PET-OMat-S (machine-learned potential) run on GaInMn6C2 (Fm-3m) finished: G_Hill = 67.85 GPa, isotropic Young's modulus in the Voigt–Reuss–Hill (VRH) scheme = 173.5 GPa, maximum phonon frequency at Γ (simulation cell) = 650.6 cm-1, mixing energy relative to Mn3InC and Mn3GaC in the Pm-3m structure = 10.69 meV per atom, Poisson's ratio (Voigt–Reuss–Hill average) = 0.279, polycrystalline longitudinal elastic wave velocity vl = 5.344 km s⁻¹
SevenNet-l3i5 (machine-learned potential) run on Ca4Cu4Sb3As (I4mm) finished: G_Hill = 18.46 GPa, isotropic Young's modulus in the Voigt–Reuss–Hill (VRH) scheme = 48.32 GPa, maximum phonon frequency at Γ (simulation cell) = 191.5 cm-1, mixing energy relative to CaCuAs and CaCuSb in the P4/nmm structure = 13.53 meV per atom, Poisson's ratio (Voigt–Reuss–Hill average) = 0.309, polycrystalline longitudinal elastic wave velocity vl = 3.568 km s⁻¹
SevenNet-l3i5 (machine-learned potential) run on SrIn2SnO6 (R3) finished: G_Hill = 49.08 GPa, isotropic Young's modulus in the Voigt–Reuss–Hill (VRH) scheme = 130.4 GPa, elastic constant C11 = 216.0 GPa, elastic constant C12 = 114.7 GPa, elastic constant C13 = 79.98 GPa, elastic constant C33 = 174.6 GPa
PET-MAD-S 1.6 (machine-learned potential) run on PbHfGe2O8 (Cmm2) finished: G_Hill = 100.6 GPa, isotropic Young's modulus in the Voigt–Reuss–Hill (VRH) scheme = 259.3 GPa, Poisson's ratio (Voigt–Reuss–Hill average) = 0.289, polycrystalline longitudinal elastic wave velocity vl = 6.452 km s⁻¹, aggregate shear-wave velocity VS = 3.516 km s⁻¹, ΘD (elastic) = 521.8 K
MACE-MPA-0 (machine-learned potential) run on BaSrScSbO6 (F-43m) finished: G_Hill = 93.43 GPa, isotropic Young's modulus in the Voigt–Reuss–Hill (VRH) scheme = 229.3 GPa, maximum phonon frequency at Γ (simulation cell) = 738.9 cm-1, Poisson's ratio (Voigt–Reuss–Hill average) = 0.227, polycrystalline longitudinal elastic wave velocity vl = 6.747 km s⁻¹, aggregate shear-wave velocity VS = 4.009 km s⁻¹
SevenNet-l3i5 (machine-learned potential) run on Au2V3Nb (P-1) finished: G_Hill = 37.93 GPa, isotropic Young's modulus in the Voigt–Reuss–Hill (VRH) scheme = 105.9 GPa, maximum phonon frequency at Γ (simulation cell) = 280.2 cm-1, Poisson's ratio (Voigt–Reuss–Hill average) = 0.396, polycrystalline longitudinal elastic wave velocity vl = 4.420 km s⁻¹, aggregate shear-wave velocity VS = 1.838 km s⁻¹
DFT (PBEsol) run on TiPO4 (Cmcm) finished: G_Hill = 76.36 GPa, isotropic Young's modulus in the Voigt–Reuss–Hill (VRH) scheme = 189.2 GPa, Poisson's ratio (Voigt–Reuss–Hill average) = 0.239, polycrystalline longitudinal elastic wave velocity vl = 7.736 km s⁻¹, aggregate shear-wave velocity VS = 4.532 km s⁻¹, ΘD (elastic) = 680.3 K
PET-OMat-S (machine-learned potential) run on Ta2Nb2GeSi (P4mm) finished: G_Hill = 45.32 GPa, isotropic Young's modulus in the Voigt–Reuss–Hill (VRH) scheme = 125.7 GPa, elastic constant C11 = 221.7 GPa, elastic constant C12 = 217.1 GPa, elastic constant C13 = 102.5 GPa, elastic constant C33 = 374.8 GPa
DFT (PBEsol) run on Ga5InSb6 (Pmm2) finished: G_Hill = 27.23 GPa, isotropic Young's modulus in the Voigt–Reuss–Hill (VRH) scheme = 68.96 GPa, Poisson's ratio (Voigt–Reuss–Hill average) = 0.266, empirical-model Hv = 4.112 GPa, polycrystalline longitudinal elastic wave velocity vl = 3.909 km s⁻¹, aggregate shear-wave velocity VS = 2.206 km s⁻¹
PET-OMat-S (machine-learned potential) run on InSc2Al (P4/mmm) finished: G_Hill = 31.35 GPa, isotropic Young's modulus in the Voigt–Reuss–Hill (VRH) scheme = 81.44 GPa, elastic constant C11 = 117.3 GPa, elastic constant C12 = 16.79 GPa, elastic constant C13 = 65.34 GPa, elastic constant C33 = 81.73 GPa
DFT-LDA run on MgZr3O (Pm-3m) finished: G_Hill = 31.50 GPa, isotropic Young's modulus in the Voigt–Reuss–Hill (VRH) scheme = 87.68 GPa, elastic constant C11 = 170.9 GPa, elastic constant C12 = 116.9 GPa, elastic constant C44 = 34.90 GPa, Poisson's ratio (Voigt–Reuss–Hill average) = 0.392
PET-OMat-S (machine-learned potential) run on ZnNb2 (I4/mcm) finished: G_Hill = 65.96 GPa, isotropic Young's modulus in the Voigt–Reuss–Hill (VRH) scheme = 172.9 GPa, elastic constant C11 = 220.6 GPa, elastic constant C12 = 107.6 GPa, elastic constant C13 = 129.1 GPa, elastic constant C33 = 197.7 GPa
HSE06 hybrid DFT run on AgKCsAs (Ama2) finished: G_Hill = 6.45 GPa, isotropic Young's modulus in the Voigt–Reuss–Hill (VRH) scheme = 17.30 GPa, maximum phonon frequency at Γ (simulation cell) = 213.4 cm-1, mixing energy relative to Cs2AgAs and K2AgAs in the Cmcm structure = 21.85 meV per atom, Poisson's ratio (Voigt–Reuss–Hill average) = 0.341, polycrystalline longitudinal elastic wave velocity vl = 2.503 km s⁻¹
PET-MAD-S 1.6 (machine-learned potential) run on ZnK2MgH4F2 (I4/mmm) finished: G_Hill = 29.54 GPa, isotropic Young's modulus in the Voigt–Reuss–Hill (VRH) scheme = 72.79 GPa, maximum phonon frequency at Γ (simulation cell) = 1456 cm-1, Poisson's ratio (Voigt–Reuss–Hill average) = 0.232, polycrystalline longitudinal elastic wave velocity vl = 5.495 km s⁻¹, aggregate shear-wave velocity VS = 3.246 km s⁻¹
MACE-MPA-0+D3(BJ) (machine-learned potential) run on B7As2Sb5 (R3m) finished: G_Hill = 52.86 GPa, isotropic Young's modulus in the Voigt–Reuss–Hill (VRH) scheme = 139.9 GPa, elastic constant C11 = 203.1 GPa, elastic constant C12 = 89.93 GPa, elastic constant C13 = 91.77 GPa, elastic constant C33 = 239.0 GPa
PET-OMat-S (machine-learned potential) run on AlGaInAs3 (P63mc) finished: G_Hill = 32.16 GPa, isotropic Young's modulus in the Voigt–Reuss–Hill (VRH) scheme = 81.24 GPa, elastic constant C11 = 102.6 GPa, elastic constant C12 = 39.94 GPa, elastic constant C13 = 27.21 GPa, elastic constant C33 = 120.8 GPa